Computed values

optPBE-vdW run on Al₂NbTi [No. 123] finished: near-Fermi-level density of states (DOS, window half-width ≈ 0.4 eV) = 0.637 states/eV per atom
GGA-PBEsol run on Ni₃Si₄Ti [No. 6], neutral vacant Si site (VSi) (site 3 of 4), 32-atom supercell, referenced to the pure elements finished: defect formation enthalpy ΔH_f = 2.23 eV
HSE03 run on Co₃Rh (0001) [No. 194], 4.1 Å thick film (remark: doubtful: it includes the strain energy of another functional's geometry) finished: E_surf = 1.43 J/m²
MACE-MPA-0 (machine-learned potential) run on As₂Ni₂U (1 0 0) [No. 129], 6.2 Å thick film finished: E_surf = 0.92 J/m²
r2SCAN+SOC run on Ru₅Sc₄W [No. 123] finished: near-Fermi-level density of states (DOS, window half-width ≈ 0.2 eV) = 0.522 states/eV per atom
HSE03 run on HfZrCGe [P-6m2], neutral C vacancy, 32-atom cell finished: near-Fermi-level density of states (DOS, window half-width ≈ 0.4 eV) = 0.380 states/eV per atom
r2SCAN+rVV10 run on ordered Ta₀.₅Nb₀.₅WSe₄ [No. 156] finished: a-axis length = 3.378 angstrom, c lattice constant = 26.06 angstrom
r2SCAN+rVV10 run on NbMoSe3Te [Pmn21], sheet, 3 layers (remark: doubtful) finished: work function φ = 5.66 eV
r2SCAN+SOC run on Ag₇Pd₂ (0001) [No. 162], 20.8 Å thick film finished: near-Fermi-level density of states (DOS, window half-width ≈ 0.2 eV) = 0.296 states/eV per atom
DFT-LDA run on AsAuCa₂O₆ [No. 12] finished: calculated bandgap = 1.91 eV
r²SCAN run on Fe₄NbP₄Zr₃ [No. 6] finished: polycrystalline transverse sound velocity = 4.283 km/s, Debye temperature derived from elastic moduli = 594.6 K
DFT-LDA run on AuFe₂Pt (1 1 0) [No. 123], 7.6 Å thick film (remark: doubtful: it includes the strain energy of another functional's geometry) finished: E_surf = 2.29 J/m²
vdW-DF3-opt1 run on Al₆Pd₅ (1 1 0) [No. 12], 11.0 Å thick film finished: work function φ = 4.48 eV
mBEEF run on ordered In₀.₅Al₀.₅S (1 0 0) [No. 5], 20.0 Å thick film finished: ionisation energy = 4.91 eV
r²SCAN run on AcIPt, Br at the I position (BrI) in a sheet, with 5.56% bromine finished: ionisation energy = 4.96 eV
r²SCAN run on FeGaPt₃ (1 0 0) [No. 15], 4.4 Å thick film finished: work function φ = 4.99 eV
MS-B86bl run on B₂Pt₃ [No. 167] finished: formation enthalpy = -0.23 eV/atom
r²SCAN run on C₄Hf₅N (1 0 0) [No. 87], 10.9 Å thick film finished: near-Fermi-level density of states (DOS, window half-width ≈ 0.2 eV) = 0.122 states/eV per atom
r2SCAN+D3(BJ) run on ordered Cd₀.₅Zn₀.₅SnO₂ [No. 6], P at the O position (PO) (next to 1 Cd and 3 Sn), 1/16 substitution finished: a-axis length = 4.726 angstrom, lattice constant b = 3.359 angstrom, c lattice constant = 7.864 angstrom, avg. dopant–NN distance (4 neighbors) = 2.624 angstrom, change in average atomic volume = 3.104 %
r2SCAN+SOC run on GeLa₄PTe₂ [No. 10], Br at the P position (BrP), 1/4 substitution finished: near-Fermi-level density of states (DOS, window half-width ≈ 0.4 eV) = 0.379 states/eV per atom
r2SCAN+SOC run on CoHf₂Si₂ [No. 12], Ge at the Si position (GeSi) (next to 3 Co, 5 Hf and 1 Si), 1/12 substitution finished: near-Fermi-level density of states (DOS, window half-width ≈ 0.4 eV) = 0.562 states/eV per atom
GGA-PBEsol run on MgCd2ZnS4 [R3m], (11-20) surface, 6.0 Å film finished: ionisation energy = 6.00 eV
HSE run on ZnVO3 [Cmcm], N substituting for O (4-fold site), 1 in 18 (remark: doubtful: it includes the strain energy of another functional's geometry) finished: energy of substitution = 4.15 eV
r2SCAN+SOC run on Cu₄RhZn₅ [No. 123] (remark: doubtful: it includes the strain energy of another functional's geometry) finished: formation enthalpy = -0.18 eV/atom
r²SCAN run on ordered Hf₀.₇₅Zr₀.₂₅Se₁.₅Te₀.₅ [No. 8] (remark: doubtful: it includes the strain energy of another functional's geometry) finished: formation enthalpy = -1.41 eV/atom
r²SCAN run on C₃HfN₃Nb₅ [No. 156], Zr at the Hf position (ZrHf), 1/4 substitution finished: near-Fermi-level density of states (DOS, window half-width ≈ 0.4 eV) = 0.311 states/eV per atom
r2SCAN+SOC run on Ca₂Pt₂Sn (1 0 0) [No. 71], 6.7 Å thick film (remark: doubtful) finished: near-Fermi-level density of states (DOS, window half-width ≈ 0.2 eV) = 0.528 states/eV per atom
HISS+SOC run on Cs₂Hg₂SnTe₄ (0 1 0) [No. 12], 9.4 Å thick film finished: EA = 2.76 eV
GGA-PBEsol run on Ag₂BaGeSSe₃ [No. 8] finished: near-Fermi-level density of states (DOS, window half-width ≈ 0.4 eV) = 0.027 states/eV per atom
BEEF-vdW run on MgNi₂Zr (1 1 0) [No. 225], 8.7 Å thick film finished: E_surf = 1.54 J/m²
r2SCAN+SOC run on InPd₇ [No. 225], Ga at the In position (GaIn), 1/4 substitution finished: near-Fermi-level density of states (DOS, window half-width ≈ 0.4 eV) = 1.127 states/eV per atom
r²SCAN run on Zr2Ta2WC5 [C2/m], (100) surface, 13.8 Å film finished: E_surf = 3.29 J/m²